DFT results

Compound  Space group  System  Theory  Remark  Result
cubic perovskite O₃SrTa  Pm3̄m, #221  point defect Seᵢ  r2SCAN  -  binding energy of one added Se atom -1.22 eV; volume that one added Se atom takes up 6.7 Å³; change of the cell's net moment with one Se atom added 0.00 μB
ZrNi2Si2  I4/mmm  interstitial Se  r2SCAN  sensitive to the k-mesh  binding energy of one added Se atom -4.84 eV
AlHf₄N₃  P6₃/mmc, #194  point defect Seᵢ  r2SCAN  with the framework broken  binding energy of one added Se atom -1.52 eV
GeLaMgSi  I4₁/amd, #141  point defect Seᵢ  r2SCAN  -  binding energy of one added Se atom 1.19 eV; volume that one added Se atom takes up 24.2 Å³; change of the cell's net moment with one Se atom added 0.00 μB